Calculated properties

Within BEEF-vdW on rev-vdW-DF2 geometries, an ordered monolayer of the phosphonic acid C12H27O3P (R-PO(OH)2 → RPO3* + H2, R = dodecyl) on bare TiN(100) (4.48 molecules per nm², 2 per cell) (remark: not checked against measurements) is found to have a reaction energy per molecule relative to the uncoated surface and gas-phase molecules (negative = favorable) of -2.87 eV and a work function of the unfunctionalized surface of 3.14 eV.
Within LC-ωPBE-D3(BJ)/SMD//B3LYP-D4 with no outer waters, the aqueous conversion of [MoF3(OH)2(H2O)]⁻ (distorted octahedral, triplet) to [MoF3(OH)2]⁻ (trigonal bipyramidal, triplet) (balanced by liquid water) (remark: not checked against measurements) is found to have a change in standard Gibbs free energy at 25 °C of 1.9 kJ/mol.
Within HSE06 hybrid DFT, the cobalt interstitial (Co$_{i}$) in alpha-GeTe (remark: a lower state may be missing; a further charge may be stable; this method missed its lab check) is found to have a highest stable charge state of 1 e and a lower end of the stable charge-state range of 0.00 e.
Within transition-state theory on ωB97M(2)//PBE0-D3(BJ), the gas-phase reaction WBr4 + NH3 → WBr3(NH2) + HBr (remark: not checked against measurements; the barrier from the reactants' complex may be much higher) is found to have a log10 of the pseudo-first-order rate constant in s⁻¹ at 100 Pa of co-reactant and 200 °C of -3.3, a log10 of the pseudo-first-order rate constant in s⁻¹ at 100 Pa of co-reactant and 300 °C of -2.1 and a log10 of the pseudo-first-order rate constant in s⁻¹ at 100 Pa of co-reactant and 400 °C of -1.2.
Within ωB97M-V/SMD//B3LYP-D4 with 12 explicit outer waters plus a DLPNO-CCSD(T) correction found without them, the aqueous equilibrium [NbO(OH)4(H2O)]⁻ ⇌ [NbO2(OH)3]²⁻ + H2O + H⁺ (remark: the same calculation in ωB97M-V/SMD missed its lab check; the method's mean absolute error on like measurements is 1.9 log units) is found to have an acid dissociation constant (pKa) at 25 °C of 10.0.
Within ωB97M-V//ωB97X-D3(BJ), the gas-phase dissociation ZnMe2(NHMe2)⁺ → ZnMe(NHMe2)⁺ + CH3 (remark: not checked against measurements) is found to have a ΔE of dissociation at 0 K of 0.35 eV.
Within GGA-PBEsol, polar orthorhombic (Pca21) HfO$_2$ with Nd on 6.25% of the cation sites and compensating vacancies on 1.56% of the O sites ((111) film, +2% biaxial strain, one Hf$_{30}$Nd$_2$O$_{63}$ SQS) (remark: not checked against measurements) is found to have a mean strain-clamped static permittivity, electronic plus ionic of 26.5, a clamped out-of-plane dielectric constant of the film (static) of 24.6, an average high-frequency dielectric constant ε$_∞$ of 5.08, a static dielectric tensor component ε$_{11}$ at fixed strain, with 1 along the long axis a of 22.0, a static relative permittivity ε$_r$ along the b axis at constant strain of 28.1 and an ε$_{cc}$(0) at fixed strain, c being the polar axis of 29.5.
the unimolecular gas-phase decomposition of SiF(NH$_2$) to SiF + NH$_2$ was studied in B2GP-PLYP-D3(BJ)//ωB97X-D3(BJ) (remark: not checked against measurements), where its bond dissociation energy at 0 K equals 4.58 eV.
polar o-HfO$_2$ with 6.25% of the cations replaced by Si ((001)-oriented film at -2% epitaxial strain, biaxial, one Hf$_{30}$Si$_2$O$_{64}$ special quasirandom structure, uniform switching through the Pbcm phase, oxygen ions passing through the cation planes) was studied in r2SCAN meta-GGA (remark: not checked against measurements), where its energy barrier to polarisation reversal, ΔE$_b$ equals 171.1 meV per formula unit, its energy of the polarization-reversed state with respect to the starting state, for a fixed dopant arrangement equals 0.3 meV per formula unit and its c-axis spontaneous polarization, half the polarization change on switching equals 78.6 μC/cm².
Within DD-r2SCAN, F on O's site next to a vacancy of Si in α-quartz SiO2 (P3221) (in its lowest form at each charge) (remark: the supercell may bias an open shell's anisotropy; not checked against measurements) is found to have a minimum principal component of the elastic dipole tensor for q = 0 (positive = expansive) of -15.8 eV, an intermediate principal elastic dipole component, charge 0 (sign convention: positive = expansive) of 5.4 eV and a largest principal value of the elastic dipole tensor in charge state 0 (positive for lattice expansion) of 8.3 eV.
the gas-phase dissociative electron attachment e⁻ + GaCl(OiPr) → GaCl⁻ + OiPr was studied in PBE0-D3(BJ)//ωB97X-D3(BJ) (remark: not checked against measurements), where its 0 K thermochemical threshold energy equals 1.23 eV.
the gas-phase ligand-exchange TS for WO2Cl2 + AlH3 → WH(O)2Cl + AlH2Cl (spin multiplicity 1, reaction step 2/2) was studied in ωB97X-D3(BJ), where its r_Al–Cl (bond formed during the reaction) equals 2.22 angstrom and its Al–Cl Mayer BO (bond made in the reaction) equals 0.80.
Selenium substituting for silicon (Se$_{Si}$) in zinc-blende GeSi (ordered alloy, lowest-energy configuration for each charge state) was studied in DD-r2SCAN (remark: not checked against measurements), where its defect relaxation volume in charge state +1 at E$_F$ = E$_{VBM}$ equals 9.5 Å3, its relaxation volume at charge +1, Fermi level at the bottom of the conduction band equals 6.9 Å3, its slope of defect formation energy vs. (001) biaxial tensile strain, charge state +1, Fermi level at VBM equals -67 meV/% and its strain derivative of the defect formation energy under uniaxial tension along [110], charge state +1, Fermi level at the VBM equals -32 meV/%.
gaseous BF3(SMe2) (name: (dimethyl sulfide)trifluoroboron) was studied in ωB97M-V without VV10//ωB97X-D3(BJ) (remark: not checked against measurements), where its mean static electronic polarisability equals 9.46 Å3.
The Si primary knock-on atom (PKA) in N$_4$Si$_3$ (β-Si$_3$N$_4$ structure, supercell of 182 atoms at 0 K, struck atom bound to 4 N and launched with 39.1 eV at approx. 3° to [11-20], 25° from the vector to a bonded atom, N at forward distance 1.6 Å and lateral offset 0.7 Å, one simulation) was studied in HSE06 on r2SCAN geometries (remark: not checked against measurements), where its maximum potential energy along the trajectory relative to the perfect crystal equals 33.06 eV.
Within PBEsol on r2SCAN geometries, Ta-site La in amorphous TaN (mean of the per-site values) (remark: not checked against measurements; a learned potential made the glass; some hops differ from the host atom's; some hops don't start from their lowest state; sites were chosen for an easy hop of the host's atom) is found to have an E$_b$(solute–V_Ta), neighbouring pair, positive for attraction of 1.93 eV.
Within rev-vdW-DF2, the N_Ru defect 1.3 Å beneath the Al-terminated (100) surface of RuAl (N moves off-site on relaxation) is found to have a Δz of N from the topmost clean-surface atoms (positive outward) of 0.60 angstrom, a displacement Δr of N from its nominal lattice site of 1.85 angstrom, a nearest-neighbor N–Al distance of 1.97 angstrom, an AIM atomic charge q_N of -2.34 e and a largest shift in a host atom's position of 0.28 angstrom.
Within ωB97M-V without VV10//ωB97X-D3(BJ), gaseous TeO(OH)2 (name: dihydroxooxotellurium) is found to have a permanent dipole moment (PDM) of 1.40 D.
A Zn atom (bonded to 5 O; to 6 O without the defect; 2.35 Å from the defect) at an O vacancy (charge +2; the missing O was bonded to 1 In, 2 Ga and 1 Zn; nearest metals In at 2.3 Å, Zn at 2.3 Å, Ga at 2.4 Å, Ga at 2.7 Å and Ga at 2.9 Å) in InGaZnO$_4$ with an amorphous structure was studied in LAK on r2SCAN geometries (remark: such values missed their lab check; a learned potential made the glass; includes a lasting rearrangement of the glass), where its ⁶⁷Zn NQCC (C_Q) equals 16.2 MHz.
S substituting for Cu at the coincidence interface of Al-terminated θ-CuAl2(001) with TiN(001) (1 solute per 0.72 nm², 1:4 surface unit cell match, twist angle 0°, TiN strain 0.3% and 0.3%) was studied in RPBE (remark: not checked against measurements; an idealized interface, with no sites tried inside the TiN; the solute relaxes over 1 Å off that site), where its segregation energy at the most stable site, relative to a substitutional site in bulk CuAl$_2$ (negative = favorable segregation) equals -0.65 eV.
V_O with 2 added H near the a-HfO$_2$/a-InGaZnO$_4$ interface (5.7 Å from interface 1 on the amorphous HfO$_2$ side) was studied in TASK (remark: one site in one model; one charge is only metastable; the same calculation in HSE06 missed its lab check), where its E$_t$ − E$_v$ (+2/0), a-InGaZnO$_4$ equals 3.00 eV.
Within r2SCAN meta-GGA, an O atom (bonded to 1 In and 3 Zn; to 1 In and 4 Zn without the defect; 3.80 Å from the defect) at an O vacancy holding one H (charge -1; as H on metal; the missing O was bonded to 1 In and 3 Zn; nearest metals In at 1.4 Å, Zn at 1.8 Å, Zn at 2.1 Å, Zn at 2.7 Å and Zn at 3.3 Å) in amorphous oxide of In and Zn in the atomic ratio 1:3 (remark: such values missed their lab check; a learned potential made the glass; it may ionize in a larger cell; metals trap two of the electrons, and in HSE06 such forms are almost never as stable as charge +1) is found to have a ¹⁷O quadrupole coupling constant (C_Q) of 2.39 MHz and an asymmetry parameter of the nuclear quadrupole interaction of 0.83.
Within optB88-vdW//r2SCAN+rVV10, the reaction AlHMe2 → AlMe2* + H* (AlHMe2 = hydridodimethylaluminium) on clean Cu(111) (0.88 nm² supercell) (remark: not checked against measurements) is found to have a ΔE$_{rxn}$ (separated reactants → adsorbed products) of -1.44 eV.
A Ga atom (bonded to 5 O; 3.46 Å from the defect) at interstitial H (charge -1; as H on metal; nearest metals Ga at 1.5 Å, In at 3.0 Å, In at 3.0 Å, Ga at 3.1 Å and Ga at 3.2 Å) in amorphous In-Ga oxide (In:Ga = 1:2) was studied in r2SCAN meta-GGA (remark: such values missed their lab check; a learned potential made the glass; usually not the lowest form at this charge), where its nuclear quadrupole coupling constant C_Q of ⁷¹Ga equals -23.0 MHz and its asymmetry parameter of the nuclear quadrupole interaction equals 0.35.
Al(CH3CH(CH2)CH3)I2 adsorbed on Al-terminated θ-CuAl2(001) was studied in RPBE//rev-vdW-DF2 (remark: the same calculation in rev-vdW-DF2 missed its lab check), where its chemisorption or physisorption energy (negative if bound) equals -0.95 eV and its formation energy referenced to solid Al and gas-phase CH$_4$, HI and H$_2$ equals 0.28 eV.
the gas-phase dissociative electron attachment e⁻ + BH2(OiPr) → BH2⁻ + OiPr was studied in ωB97M-V//ωB97X-D3(BJ) (remark: not checked against measurements; a ground state's spin is unsure), where its 0 K thermochemical threshold energy equals 5.82 eV.
Within r2SCAN-D4//ωB97X-D3(BJ), dissociative electron attachment to gas-phase SnHCl$_3$ yielding Cl⁻ and SnHCl$_2$ (remark: not checked against measurements) is found to have a 0 K thermochemical threshold energy of 0.09 eV.
The reaction Ga* + 3 F* + SiCl4(g) → Ga vacancy + GaF2Cl(g) + SiFCl3(g) at a top Ga atom (originally bonded to 6 F) on GaF$_3$(01-12) surface at a six-coordinate site (2.01 nm² surface cell) was studied in r2SCAN+rVV10 (remark: this method missed its lab check on which materials etch), where its net reaction energy per atom removed equals 3.71 eV.
Within r2SCAN meta-GGA, a Ga vacancy decorated with 3 H near the a-Al$_2$O$_3$/a-InGa$_3$Zn$_2$O$_8$ heterointerface (2.2 Å from interface 1 on the amorphous InGa$_3$Zn$_2$O$_8$ side) (remark: one site in one model; this method missed its lab check) is found to have a r(O-H) at charge 0 of 0.965 angstrom, a harmonic wavenumber of the O-H stretching vibration for charge state 0 of 3762 cm-1, an anharmonic O-H stretch wavenumber, charge state 0 of 3585 cm-1, a harmonic O–D stretching frequency, charge state 0 of 2739 cm-1 and an anharmonic O-D stretching frequency, charge state 0 of 2644 cm-1.
Within r2SCAN+rVV10, one HF molecule in amorphous H$_{12}$Si$_{108}$ (a-Si:H, 10 at.% H) (lowest-energy interstitial site of one cell, centre 2.31 Å from the nearest pristine host atom, shortest nonbonded contact H···H 1.51 Å, static configuration) (remark: a learned potential made the glass; for the intact gas, which may also react with the glass) is found to have an ω$_{harm}$ of the guest (highest mode, fixed host) of 3550 cm-1, a 2nd highest harmonic frequency of the guest (host atoms fixed) of 440 cm-1, a 3rd largest harmonic wavenumber of the guest species with the host immobilized of 390 cm-1, a 4th highest harmonic vibrational wavenumber of the guest in the rigid glass of 170 cm-1, a 5th highest harmonic vibrational wavenumber of the guest in the rigid glass of 80 cm-1 and a 6th highest harmonic vibrational wavenumber of the guest in the rigid glass of 70 cm-1.
Within DD-PBE0 on r2SCAN+rVV10 geometries, Al-substituted rutile TiO$_2$ with interstitial lithium (8-f.u. supercell, 1 Al_Ti, 1 Li_i) (lowest-energy configuration found, zero stress, space group P1) (remark: not checked against measurements) is found to have a calculated electronic band gap of 3.51 eV.
Within ωB97X-D3(BJ), gaseous Zn(SiH3)(CH3) is found to have an electric dipole magnitude of 0.99 D.